Compound  Space group  Method  Remark  Formation energy [eV/atom]
Sr$_2$HfTiO$_6$  I4/m, no. 87  PBE  doubtful: it includes the strain energy of another functional's geometry  -3.28
TiMoGe  R3m  r2SCAN  -  0.00
Pb$_2$CGe  R3m, no. 160  PET-OMat-S (machine-learned potential)  -  0.44
SrTiGa$_4$  P6/mmm, no. 191  PBE  doubtful: it includes the strain energy of another functional's geometry  -0.30
CuCo2InO4  C2/m  PBEsol  -  -0.94
GaAl$_3$As$_4$  Cc, no. 9  LDA  doubtful: it includes the strain energy of another functional's geometry  -0.43
Y4Sb2Te3  P-43m  PBE  -  -0.77
KLaSTe  R3m, no. 160  PET-OMat-S (machine-learned potential)  -  -1.69